Computed values

1. MoO2Cl2/SiH3Cl thermal ALD of Mo5Si3 (MoO2Cl2 dosed first) on Si-terminated Mo5Si3(110), doses: 10 Pa for 2 s then 100 Pa for 10 s, with 5 s purges: a mean-field microkinetic model on r2SCAN+rVV10//rev-vdW-DF2 (worse than guessing on published processes) (remark: this model missed its lab check; some by-products' volatility is assumed; saturation is unsure, as dense layers rebuild the surface; no growth of Mo5Si3, with solid SiO2 favoured; that may be false, as this functional puts deposition too far uphill) net growth per cycle (GPC) of Mo at 100 °C 0.00 atoms/nm², net growth per cycle (GPC) of Si at 100 °C 0.0069 atoms/nm², net growth per cycle (GPC) of Mo at 200 °C 0.00 atoms/nm², net growth per cycle (GPC) of Si at 200 °C 0.00 atoms/nm², net growth per cycle (GPC) of Mo at 300 °C 0.00 atoms/nm², net growth per cycle (GPC) of Si at 300 °C 0.00 atoms/nm²